Simulation summary

We ran HSE06 on r2SCAN geometries on a Zn atom (bonded to 5 O; 3.75 Å from the defect) at an O vacancy (charge 0; the missing O was bonded to 1 In and 3 Zn; nearest metals Zn at 1.7 Å, Zn at 1.9 Å, Zn at 2.0 Å, In at 2.6 Å and Zn at 3.1 Å) in amorphous In-Zn oxide (In:Zn = 1:5) (remark: such values missed their lab check; a learned potential made the glass; it may ionize in a larger cell) and found that its quadrupole coupling C_Q of ⁶⁷Zn is -21.9 MHz. We ran LAK on r2SCAN geometries on a Zn atom (bonded to 4 O; 3.83 Å from the defect) at an O vacancy holding one H (charge +1; as H on metal; the missing O was bonded to 2 Ga and 1 Zn; nearest metals Ga at 1.8 Å, Ga at 1.8 Å, Zn at 2.6 Å, Zn at 3.2 Å and Ga at 3.4 Å) in In-Ga-Zn oxide (amorphous, 1:3:6 metal atomic ratio) (remark: such values missed their lab check; a learned potential made the glass) and found that its quadrupole coupling C_Q of ⁶⁷Zn is 12.2 MHz. We ran LAK on r2SCAN geometries on a Zn atom (bonded to 4 O; 3.78 Å from the defect) at an O vacancy with one H 3.1 Å away (charge -1; as H on metal; the missing O was bonded to 1 In, 1 Ga and 2 Zn; the metals nearest to the vacant site are In at 1.7 Å, In at 2.1 Å, Zn at 2.2 Å, Ga at 2.7 Å and Zn at 3.2 Å) in amorphous In-Ga-Zn oxide (In:Ga:Zn = 1:1:2) (remark: such values missed their lab check; a learned potential made the glass; metals trap two of the electrons, and in HSE06 such forms are almost never as stable as charge +1; includes a lasting rearrangement of the glass) and found that its quadrupole coupling C_Q of ⁶⁷Zn is -24.5 MHz. When a Zn atom (bonded to 3 O; to 4 O without the defect; 3.34 Å from the defect) at an O vacancy holding two H (charge +2; as one H on metal and a hydroxyl; the missing O was bonded to 2 Ga and 1 Zn; nearest metals Ga at 1.9 Å, Ga at 1.9 Å, Ga at 2.9 Å, Zn at 3.0 Å and Zn at 3.3 Å) in a-GaZnO (Ga:Zn = 1:2) is calculated with LAK on r2SCAN geometries (remark: such values missed their lab check; a learned potential made the glass), the quadrupole coupling C_Q of ⁶⁷Zn is 52.6 MHz. When a Zn atom (bonded to 4 O; 3.63 Å from the defect) at an O vacancy (charge +2; the missing O was bonded to 2 In and 1 Zn; nearest metals In at 2.3 Å, In at 2.5 Å, Zn at 2.8 Å, Ga at 2.9 Å and Ga at 3.0 Å) in amorphous In-Ga-Zn oxide (In:Ga:Zn = 2:1:3) is calculated with HSE06 on r2SCAN geometries (remark: such values missed their lab check; a learned potential made the glass), the quadrupole coupling C_Q of ⁶⁷Zn is 18.8 MHz. We ran HSE06 on r2SCAN geometries on a Zn atom (neighbours O at 1.96, 2.00 and 2.14 Å; H at 1.63 Å; nearest metal Ga at 2.86 Å; 1.63 Å from the defect) at an O vacancy holding one H (charge +1; as H on metal; the missing O was bonded to 2 Ga and 2 Zn; nearest metals Zn at 1.9 Å, Ga at 1.9 Å, Zn at 2.4 Å, Ga at 2.4 Å and Zn at 3.4 Å) in a-GaZnO (Ga:Zn = 2:1) (remark: such values missed their lab check; a learned potential made the glass) and found that its quadrupole coupling C_Q of ⁶⁷Zn is 24.3 MHz and its field-gradient asymmetry η is 0.36. When a Zn atom (bonded to 3 O and 1 H; to 4 O without the defect; 1.78 Å from the defect) at an O vacancy holding one H (charge +1; as H on metal; the missing O was bonded to 4 Zn; nearest metals Zn at 1.9 Å, Zn at 2.0 Å, Zn at 2.1 Å, Zn at 2.7 Å and Zn at 3.4 Å) in amorphous In-Zn oxide (In:Zn = 1:3) is calculated with r²SCAN (remark: such values missed their lab check; a learned potential made the glass), the quadrupole coupling C_Q of ⁶⁷Zn is -15.5 MHz and the field-gradient asymmetry η is 0.85. When a Zn atom (bonded to 4 O; 3.30 Å from the defect) at interstitial H (charge +1; as a hydroxyl; nearest metals Ga at 2.5 Å, Zn at 2.6 Å, Zn at 2.9 Å, Zn at 2.9 Å and Zn at 3.0 Å) in a-GaZnO (Ga:Zn = 1:5) is calculated with r²SCAN (remark: such values missed their lab check; a learned potential made the glass), the quadrupole coupling C_Q of ⁶⁷Zn is -19.1 MHz and the field-gradient asymmetry η is 0.31. We ran r2SCAN with semicore states on a Zn atom (bonded to 4 O at 1.93 to 1.97 Å) in amorphous In-Ga-Zn oxide (In:Ga:Zn = 1:1:4) (defect-free, quenched sample 6) (remark: such values missed their lab check; a learned potential made the glass) and found that its quadrupole coupling C_Q of ⁶⁷Zn is 7.3 MHz. We ran HSE06 on r2SCAN geometries on a Zn atom (with a share of the trapped electrons; neighbours O at 1.96, 2.01 and 2.13 Å; nearest metal Zn at 2.41 Å; 2.05 Å from the defect) at an O vacancy with one H 2.2 Å away (charge -1; as H on metal; the missing O was bonded to 1 Ga and 3 Zn; the metals nearest to the vacant site are Zn at 1.5 Å, Zn at 1.9 Å, Zn at 2.1 Å, Ga at 2.3 Å and Ga at 3.4 Å) in amorphous Ga-Zn oxide (Ga:Zn = 1:1) (remark: such values missed their lab check; a learned potential made the glass; the structure isn't a minimum in HSE06; metals trap two of the electrons) and found that its quadrupole coupling C_Q of ⁶⁷Zn is -19.3 MHz and its field-gradient asymmetry η is 0.66. When a Zn atom (bonded to 4 O; 2.96 Å from the defect) at an O vacancy holding one H (charge -1; as H on metal; the missing O was bonded to 1 In, 1 Ga and 1 Zn; nearest metals Ga at 1.5 Å, Zn at 1.7 Å, In at 2.3 Å, Zn at 3.0 Å and Zn at 3.3 Å) in low-density amorphous structure of InGaZnO4 at 5.24 grams per cubic centimetre is calculated with LAK on r2SCAN geometries (remark: such values missed their lab check; a learned potential made the glass; it may ionize in a larger cell; metals trap two of the electrons, and in HSE06 such forms are almost never as stable as charge +1), the quadrupole coupling C_Q of ⁶⁷Zn is -16.0 MHz. We ran LAK on r2SCAN geometries on a Zn atom (bonded to 4 O at 1.90 to 2.09 Å) in a-InZnO (In:Zn = 1:2) (non-defective cell, melt-quench realization 6) (remark: such values missed their lab check; a learned potential made the glass) and found that its quadrupole coupling C_Q of ⁶⁷Zn is 26.3 MHz. We ran LAK on r2SCAN geometries on a Zn atom (bonded to 4 O; 3.54 Å from the defect) at two interstitial H from a split H2 (charge 0; as one H on metal and a hydroxyl; the metals nearest to either H are Zn at 1.8 Å, In at 2.0 Å, Zn at 2.5 Å, In at 2.6 Å and In at 2.6 Å) in amorphous In-Zn oxide (In:Zn = 2:1) (remark: such values missed their lab check; a learned potential made the glass) and found that its quadrupole coupling C_Q of ⁶⁷Zn is 17.9 MHz. We ran r²SCAN on a Zn atom (bonded to 5 O; 3.99 Å from the defect) at an O vacancy holding one H (charge -1; as H on metal; the missing O was bonded to 4 Zn; nearest metals Zn at 1.8 Å, Zn at 1.9 Å, Zn at 2.1 Å, Zn at 2.1 Å and Ga at 3.5 Å) in In-Ga-Zn oxide (amorphous, 5:1:6 metal atomic ratio) (remark: such values missed their lab check; a learned potential made the glass; it may ionize in a larger cell; metals trap two of the electrons, and in HSE06 such forms are almost never as stable as charge +1) and found that its quadrupole coupling C_Q of ⁶⁷Zn is 20.1 MHz and its field-gradient asymmetry η is 0.67.